Formula & Case & Functional & Remark & Result \\
\hline
aqueous conversion of [Ti(OH)$_{4}$(H$_{2}$O)$_{2}$] and C$_{2}$H$_{5}$NO$_{2}$ into [Ti(C$_{2}$H$_{4}$NO$_{2}$)(OH)$_{3}$(H$_{2}$O)] with elimination of 2 H$_{2}$O & ligand, in any protonation state: acetohydroxamate & PBE0-D3(BJ)/SMD//B3LYP-D4 with no outer waters & not checked against measurements, and ωB97M-V/SMD's mean absolute error on binding constants is 8.1 log units & log K value for the reaction at 25 °C 11.6 \\
addition of H⁺ and NCS⁻ to [Hf(OH)$_{4}$(H$_{2}$O)$_{2}$](aq) with loss of H$_{2}$O to produce [Hf(NCS)(OH)$_{3}$(H$_{2}$O)$_{2}$](aq) & ligand, in any protonation state: thiocyanate & r²SCAN-D4/SMD//B3LYP-D4 with 12 explicit outer waters & not checked against measurements, and ωB97M-V/SMD's mean absolute error on binding constants is 1.8 log units & log K value for the reaction at 25 °C 5.7 \\
aqueous conversion of [Si(C$_{2}$HO$_{4}$)(OH)$_{3}$(H$_{2}$O)] and C$_{2}$H$_{2}$O$_{4}$ into [Si(C$_{2}$O$_{4}$)$_{2}$(H$_{2}$O)$_{2}$] with elimination of 2 H$_{2}$O & ligand, in any protonation state: oxalate & PBE0-D3(BJ)/SMD//B3LYP-D4 with 12 explicit outer waters & not checked against measurements, and ωB97M-V/SMD's mean absolute error on binding constants is 1.8 log units & log K value for the reaction at 25 °C 9.6 \\
aqueous conversion of [WO(C$_{6}$H$_{4}$O$_{2}$)(OH)$_{2}$(H$_{2}$O)] and C$_{6}$H$_{6}$O$_{2}$ into [WO(C$_{6}$H$_{4}$O$_{2}$)(C$_{6}$H$_{5}$O$_{2}$)(OH)] with elimination of 2 H$_{2}$O & ligand, in any protonation state: catecholate & ωB97M-V/SMD//B3LYP-D4 with no outer waters & not checked against measurements, and ωB97M-V/SMD's mean absolute error on binding constants is 8.1 log units & log K value for the reaction at 25 °C 0.3; standard free energy of reaction (ΔG°_r, 25 °C) -1.5 kJ mol⁻¹ \\
formation of [B(C$_{6}$H$_{6}$O$_{7}$)(OH)(H$_{2}$O)] and H$_{2}$O from [B(OH)$_{3}$] and C$_{6}$H$_{8}$O$_{7}$ in aqueous solution & ligand, in any protonation state: citrate & LC-ωPBE-D3(BJ)/SMD//B3LYP-D4 with no outer waters & not checked against measurements, and ωB97M-V/SMD's mean absolute error on binding constants is 8.1 log units & log K value for the reaction at 25 °C -2.1 \\
reaction [NbO(OH)3(H2O)2] + NO3⁻ + H⁺ ⇌ [NbO(NO3)(OH)2(H2O)2] + H2O in aqueous solution & ligand, in any protonation state: nitrate & ωB97M-V/SMD//B3LYP-D4 with 12 explicit outer waters plus a DLPNO-CCSD(T) correction found without them & not checked against measurements, and ωB97M-V/SMD's mean absolute error on binding constants is 1.8 log units & log K value for the reaction at 25 °C 2.8 \\
aqueous-phase reaction [Hf(OH)$_{2}$(H$_{2}$O)$_{6}$]²⁺ + C$_{4}$H$_{6}$O$_{6}$ → [Hf(C$_{4}$H$_{4}$O$_{6}$)(H$_{2}$O)$_{6}$]²⁺ + 2 H$_{2}$O & ligand, in any protonation state: L-tartrate & ωB97M-V/SMD//B3LYP-D4 with no outer waters & not checked against measurements, and ωB97M-V/SMD's mean absolute error on binding constants is 8.1 log units & log K value for the reaction at 25 °C 7.7; standard free energy of reaction (ΔG°_r, 25 °C) -43.7 kJ mol⁻¹ \\
the aqueous equilibrium [TaO(OH)3(H2O)2] + C4H6O5 ⇌ [Ta(C4H4O5)(OH)3(H2O)] + 2 H2O & ligand, in any protonation state: L-malate & ωB97M-V/SMD//B3LYP-D4 with no outer waters & not checked against measurements, and ωB97M-V/SMD's mean absolute error on binding constants is 8.1 log units & log K value for the reaction at 25 °C 10.8; standard free energy of reaction (ΔG°_r, 25 °C) -61.8 kJ mol⁻¹ \\
the aqueous equilibrium [WO2(OH)2(H2O)2] + C3H4O4 ⇌ [WO2(C3H3O4)(OH)(H2O)] + 2 H2O & ligand, in any protonation state: malonate & r²SCAN-D4/SMD//B3LYP-D4 with 12 explicit outer waters & not checked against measurements, and ωB97M-V/SMD's mean absolute error on binding constants is 1.8 log units & log K value for the reaction at 25 °C 0.1 \\
reaction [TiO(OH)$_{4}$]²⁻ + C$_{2}$H$_{2}$O$_{4}$ ⇌ [TiO(C$_{2}$O$_{4}$)(OH)$_{2}$]²⁻ + 2 H$_{2}$O in aqueous solution & ligand, in any protonation state: oxalate & r²SCAN-D4/SMD//B3LYP-D4 with no outer waters & not checked against measurements, and ωB97M-V/SMD's mean absolute error on binding constants is 8.1 log units & log K value for the reaction at 25 °C 27.5 \\
formation of [TiO(HPO$_{4}$)(H$_{2}$O)$_{4}$] and H$_{2}$O from [Ti(OH)$_{4}$(H$_{2}$O)$_{2}$] and H$_{3}$PO$_{4}$ in aqueous solution & ligand, in any protonation state: phosphate & LC-ωPBE-D3(BJ)/SMD//B3LYP-D4 with no outer waters & not checked against measurements, and ωB97M-V/SMD's mean absolute error on binding constants is 8.1 log units & log K value for the reaction at 25 °C 8.7 \\
formation of [Hf(C$_{3}$H$_{4}$O$_{3}$)(OH)$_{2}$(H$_{2}$O)$_{3}$] and H$_{2}$O from [Hf(OH)$_{4}$(H$_{2}$O)$_{2}$] and C$_{3}$H$_{6}$O$_{3}$ in aqueous solution & ligand, in any protonation state: L-lactate & DLPNO-CCSD(T)/CBS//B3LYP-D4 plus ωB97M-V/SMD solvation with no outer waters & not checked against measurements, and ωB97M-V/SMD's mean absolute error on binding constants is 8.1 log units & log K value for the reaction at 25 °C 5.2 \\
[SnCl(OH)$_{3}$(H$_{2}$O)$_{2}$](aq) + H⁺(aq) + Cl⁻(aq) = [SnCl$_{2}$(OH)$_{2}$(H$_{2}$O)$_{2}$](aq) + H$_{2}$O & - & ωB97M-V/C-PCM//B3LYP-D4 with no outer waters and a literature proton hydration energy & not checked against measurements, and ωB97M-V/SMD's mean absolute error on binding constants is 8.1 log units & log K value for the reaction at 25 °C 3.3 \\
the aqueous equilibrium [SiF(OH)4]⁻ + HF ⇌ [SiF2(OH)3]⁻ + H2O & - & r²SCAN-D4/SMD//B3LYP-D4 with 12 explicit outer waters & not checked against measurements, and ωB97M-V/SMD's mean absolute error on binding constants is 1.8 log units & log K value for the reaction at 25 °C 4.9 \\
the aqueous equilibrium [Ti(OH)4(H2O)2] + C6H6O2 ⇌ [Ti(C6H4O2)(OH)2(H2O)2] + 2 H2O & ligand, in any protonation state: catecholate & PBE0-D3(BJ)/SMD//B3LYP-D4 with 12 explicit outer waters & not checked against measurements, and ωB97M-V/SMD's mean absolute error on binding constants is 1.8 log units & log K value for the reaction at 25 °C 8.6 \\
the aqueous equilibrium [WO4]²⁻ + C4H6O6 ⇌ [WO2(C4H3O6)(OH)(H2O)]²⁻ & ligand, in any protonation state: L-tartrate & ωB97M-V/SMD//B3LYP-D4 with no outer waters & not checked against measurements, and ωB97M-V/SMD's mean absolute error on binding constants is 8.1 log units & log K value for the reaction at 25 °C 13.4; standard free energy of reaction (ΔG°_r, 25 °C) -76.7 kJ mol⁻¹ \\